Computed values

Fe$_{11}$Ti$_5$O$_{24}$ (P1), (111) surface plane
functional: r2SCAN meta-GGA
E$_{surf}$: 1.00 J m⁻²

SrIr$_4$Bi$_{12}$ (Im-3), (301) surface plane
functional: r2SCAN+rVV10
E$_{surf}$: 0.93 J m⁻²

Sr$_3$NiZn$_2$ (Pnma), (102) surface plane
functional: r2SCAN+rVV10
E$_{surf}$: 0.61 J m⁻²

C$_4$P$_2$F$_{12}$ (P2$_1$/c), (001) surface plane
functional: r2SCAN+rVV10
E$_{surf}$: 0.09 J m⁻²

Na3Au2Sn (Fmm2), (001) surface
functional: r2SCAN meta-GGA
E$_{surf}$: 0.44 J m⁻²

LiSc$_2$O (R-3m), (10-14) surface plane
functional: r2SCAN meta-GGA
E$_{surf}$: 0.95 J m⁻²

KMo$_3$Se$_3$ (P6$_3$/m), (31-40) surface plane
functional: r2SCAN meta-GGA
E$_{surf}$: 0.24 J m⁻²

Ba$_3$PdSb$_2$ (Pnma), (013) surface plane
functional: r2SCAN+rVV10
E$_{surf}$: 0.59 J m⁻²

Hf$_2$ReB$_2$ (P4/mbm), (201) surface plane
functional: r2SCAN meta-GGA
E$_{surf}$: 3.11 J m⁻²

Ba2WO3F4 (Cc), (100) surface
functional: r2SCAN+rVV10
E$_{surf}$: 0.69 J m⁻²

NbIrZn (P-62m), (0001) surface
functional: r2SCAN meta-GGA
E$_{surf}$: 2.10 J m⁻²

strontium hydroxide (Pnma), (101) surface plane
functional: r2SCAN+rVV10
E$_{surf}$: 0.45 J m⁻²

FeCo$_4$Al (C2/m), (20-1) surface plane
functional: r2SCAN meta-GGA
E$_{surf}$: 2.38 J m⁻²

LuAcO$_3$ (Pnma), (100) surface plane
functional: r2SCAN meta-GGA
E$_{surf}$: 1.17 J m⁻²

titanium beryllide (I4/mmm), (301) surface plane
functional: r2SCAN meta-GGA
E$_{surf}$: 2.60 J m⁻²

Zn$_3$SeS$_2$ (P3m1), (01-14) surface plane
functional: r2SCAN+rVV10
E$_{surf}$: 0.63 J m⁻²

NbRu$_2$Be (Fm-3m), (211) surface plane
functional: r2SCAN meta-GGA
E$_{surf}$: 2.75 J m⁻²

MgBeSi2P4 (I-4), (110) surface
functional: r2SCAN meta-GGA
E$_{surf}$: 0.96 J m⁻²

Ni$_5$Pd$_4$ (I4/mmm), (211) surface plane
functional: r2SCAN meta-GGA
E$_{surf}$: 1.86 J m⁻²

HfGeTe (P4/nmm), (001) surface
functional: r2SCAN+rVV10
E$_{surf}$: 0.23 J m⁻²

Ni$_{25}$Si$_9$ (P-3), (10-11) surface plane, no spin
functional: r2SCAN meta-GGA
E$_{surf}$: 2.31 J m⁻²

Hf$_2$Te$_3$ (R-3), (0001) surface plane
functional: r2SCAN+rVV10
E$_{surf}$: 0.78 J m⁻²

C$_4$S$_2$F$_{12}$ (P2$_1$/c), (011) surface plane
functional: r2SCAN+rVV10
E$_{surf}$: 0.11 J m⁻²

LiIrO3 (Pmma), (001) surface
functional: r2SCAN meta-GGA
E$_{surf}$: 0.76 J m⁻²